First-principles data

Calculations on Au₆SnGe [Pmm2, no. 25] with PET-MAD-S 1.6 (machine-learned potential) (remark: doubtful: it relaxed to a cell whose proportions differ from the given one's by over 8%) yield a cell volume per atom of 18.4 Å3/atom.
Calculations on WMo₃S₄Te₄ [Pm, no. 6] (-1.5% isotropic strain within the (001) plane) with HSE06@PBE yield a calculated band gap of 1.09 eV.
With GLLB-SC, we obtain for RbPb2Cl5 [I4/mcm] (at 3 GPa) an orientationally averaged effective hole mass (harmonic average) of 1.520 m_e.
With r²SCAN, we obtain for GeIn₃SbSe₇ [P3m1, no. 156] an electron band mass of 0.32 m_e.
With r²SCAN, we obtain for Li₁₂Au₄SO₁₁ [Amm2, no. 38] (+1.5% strain applied along the [010] axis) a calculated min. direct gap of 1.889 eV.
With HSEsol, we obtain for an isolated sheet of Sc₂Sb₂SeS₂Te₃ a calculated min. direct gap of 1.802 eV.
Calculations on B1 ZnO (-0.5% isotropic strain within the (001) plane) with GGA-PBE yield an energy difference ΔE with respect to the unstrained lattice of 0.436 meV/atom and a mean in-plane stress σ∥ (positive = tensile) of -1.444 GPa.
Calculations on AuZn₂ [I4/mmm, no. 139] with GGA-PBEsol (remark: without LO-TO splitting) yield a highest-frequency Γ mode without LO–TO splitting of 177 cm^-1.
Calculations on GaAl₂AsSb₂ [P3m1, no. 156] (-0.75% isotropic strain within the (0001) plane) with r²SCAN yield a cell volume per atom of 26.6 Å3/atom.
With GGA-PBEsol, we obtain for SnGe₃Si₁₂ [R3m, no. 160] a ΔEf of 0.05 eV/atom.
Calculations on L10 CoNi [P4/mmm] (at 15 GPa) with GGA-PBEsol yield a (V − V0)/V0 of -5.529 %.
With GGA-PBE, we obtain for SrYGaO4 [I4mm] (at 16 GPa) an orientationally averaged effective hole mass (harmonic average) of 1.043 m_e.
With HSE06@PBE, we obtain for an isolated sheet of W₃S₄Se₂ a calculated min. direct gap of 2.290 eV.
Calculations on CsPbBr2I [P4/mmm] (+0.8% biaxial strain in the (100) plane) with GGA-PBEsol yield a c-axis length of 6.333 angstrom, a ρ_calc of 4.724 g/cm3, an average nearest-neighbor distance of 3.234 angstrom, a distance from lead to the closest atom in its first coordination shell of 2.935 angstrom, a maximum distance from Pb to its first-shell neighbors of 3.167 angstrom and an out-of-plane strain ε⊥ for the (100) orientation of -0.199 %.
With GGA-PBE, we obtain for an isolated sheet of GeSe₂ (constrained to the GeS₂ lattice) a CBM depth below vacuum of 3.89 eV.
Calculations on Ge₅Si₃C₂ [R3m, no. 160] (+3% isotropic strain within the (0001) plane) with GGA-PBEsol yield a calculated band gap of 0.00 eV.
Calculations on MgCdSn2O4 [Pm] with mBJ yield an electron band mass of 0.52 m_e.
Calculations on MnFe₂Ni₉ [Cmmm, no. 65] (-1.5% isotropic strain within the (001) plane) with PET-OMat-S (machine-learned potential) yield an energy difference ΔE with respect to the unstrained lattice of 3.912 meV/atom and a mean in-plane stress σ∥ (positive = tensile) of -3.906 GPa.
Calculations on NbZrO4 [P4/mmm] with SevenNet-l3i5 (machine-learned potential) yield a cell volume per atom of 11.1 Å3/atom.
With MACE-MPA-0 (machine-learned potential), we obtain for K₃LiO₂ [Pn-3m, no. 224] a lowest q = 0 optical phonon frequency ν_opt (minus sign if imaginary) of -231.0 cm^-1.
Calculations on orthorhombic ZnSiN2 [Pna21] with GGA-PBE (remark: without LO-TO splitting) yield a highest-frequency Γ mode without LO–TO splitting of 907 cm^-1.
With MACE-MPA-0 (machine-learned potential), we obtain for MgAuAl [F-43m, no. 216] a ΔEf of -0.41 eV/atom.
With GGA-PBEsol, we obtain for CaZrPd₂Pb [Cmmm, no. 65] (under an applied pressure of 2 GPa) a maximum distance from Pb to its first-shell neighbors of 3.493 angstrom and a (V − V0)/V0 of -2.114 %.
With HSE, we obtain for Sn₂ZrTiO₆ [Pmm2, no. 25] (remark: doubtful: the step to a band edge, which was taken from another method's bands, may not hold here) a calculated min. direct gap of 2.859 eV.